{"compound": "AlMe3 adsorbed on hydroxylated β-Ga2O3(010), with 5.8 terminal OH and 5.8 bridging OH per nm²", "system": "0.73 intact molecules per nm²", "method": "RPBE-D3//r2SCAN+rVV10", "remark": "not checked against measurements; counts from the monomer, though the vapour can be largely dimers; at best metastable, as a reacted form is lower in r2SCAN+rVV10", "adsorption energy (negative if bound) [eV]": -1.29}
{"compound": "Nb on Mo's site beside N on S's site in free-standing monolayer 2H-MoS2", "method": "HSE", "remark": "such values missed their lab check", "transition level above valence band (0/-1) [eV]": 1.00, "transition level below conduction band (0/-1) [eV]": 1.22, "transition level relative to the vacuum level (0/-1) [eV]": -5.37}